dielectric-dependent PBE0 gives amorphous Al0.7Ta0.3O1.8 on Si3Ge (remark: a learned potential made the glass; this method failed its lab check) a calculated Eg (insulator) of 6.644 eV.
dielectric-dependent PBE0 predicts that the SiO1.45N0.36/3C-SiC interface (remark: a learned potential made the glass; this method failed its lab check) has a calculated Eg (insulator) of 7.395 eV.
dielectric-dependent PBE0 predicts that the Sr0.9Si0.1O1.1/GaN interface (remark: a learned potential made the glass) has a calculated Eg (insulator) of 4.718 eV.
dielectric-dependent PBE0 gives the Nb0.7Ti0.3O2.35/InGaAs2 interface (remark: a learned potential made the glass; this method failed its lab check) a calculated Eg (insulator) of 5.312 eV.
dielectric-dependent PBE0 predicts that the Ge2Nd2O7/4H-SiC interface (remark: a learned potential made the glass; 4f levels left out) has a calculated Eg (insulator) of 5.441 eV.
dielectric-dependent PBE0 predicts that the Ga0.6Er0.4O1.09N0.27/4H-SiC interface (remark: a learned potential made the glass; 4f levels left out) has a calculated Eg (insulator) of 4.270 eV.
dielectric-dependent PBE0 predicts that the B0.5Si0.5O0.7N0.7/GaN interface (remark: a learned potential made the glass) has a calculated Eg (insulator) of 6.720 eV.
dielectric-dependent PBE0 gives the Al0.8Si0.2O0.97N0.42/GaN interface (remark: a learned potential made the glass) a calculated Eg (insulator) of 5.904 eV.
dielectric-dependent PBE0 predicts that the B0.6Lu0.4O1.5/GaN interface (remark: a learned potential made the glass) has a calculated Eg (insulator) of 7.642 eV.
dielectric-dependent PBE0 predicts that the GaO0.91N0.39/4H-SiC interface (remark: a learned potential made the glass) has a calculated Eg (insulator) of 3.331 eV.
dielectric-dependent PBE0 predicts that the Hf0.6Y0.4O1.8/GaN interface (remark: a learned potential made the glass) has a calculated Eg (insulator) of 6.225 eV.
dielectric-dependent PBE0 gives the ScO1.09N0.27/3C-SiC interface (remark: a learned potential made the glass; this method failed its lab check) a calculated Eg (insulator) of 4.259 eV.
dielectric-dependent PBE0 predicts that the La0.8Al0.2O0.91N0.39/ML WS2 interface (remark: a learned potential made the glass; this method failed its lab check) has a calculated Eg (insulator) of 3.393 eV.
dielectric-dependent PBE0 predicts that amorphous Si0.8La0.2O1.9 on monolayer MoTe2 (remark: a learned potential made the glass; this method failed its lab check) has a calculated Eg (insulator) of 8.169 eV.
dielectric-dependent PBE0 predicts that the GaLuO3/4H-SiC interface (remark: a learned potential made the glass) has a calculated Eg (insulator) of 5.224 eV.
dielectric-dependent PBE0 gives the Ta0.6Hf0.4O2.3/Ge7Sn interface (remark: a learned potential made the glass; this method failed its lab check) a calculated Eg (insulator) of 5.631 eV.
dielectric-dependent PBE0 predicts that amorphous Ta0.9Be0.1O2.01N0.22 on monolayer WSe2 (remark: a learned potential made the glass; this method failed its lab check) has a calculated Eg (insulator) of 4.673 eV.
dielectric-dependent PBE0 predicts that amorphous La0.8Ta0.2O1.7 on Si (remark: a learned potential made the glass; this method failed its lab check) has a calculated Eg (insulator) of 5.488 eV.
dielectric-dependent PBE0 gives amorphous Al1O0.33N0.78 on InAs (remark: a learned potential made the glass; this method failed its lab check) a calculated Eg (insulator) of 4.364 eV.
dielectric-dependent PBE0 gives the SiO2/ML MoSe2 interface (remark: a learned potential made the glass; this method failed its lab check) a calculated Eg (insulator) of 9.830 eV.
dielectric-dependent PBE0 gives the Ta0.6Si0.4O1.67N0.42/GaN interface (remark: a learned potential made the glass) a calculated Eg (insulator) of 4.916 eV.
dielectric-dependent PBE0 predicts that amorphous B1O0.91N0.39 on Si (remark: a learned potential made the glass; this method failed its lab check) has a calculated Eg (insulator) of 8.108 eV.
dielectric-dependent PBE0 predicts that the Y0.6Be0.4O1.3/GaN interface (remark: a learned potential made the glass) has a calculated Eg (insulator) of 6.345 eV.
dielectric-dependent PBE0 predicts that the La0.7Zr0.3O1.65/4H-SiC interface (remark: a learned potential made the glass) has a calculated Eg (insulator) of 5.467 eV.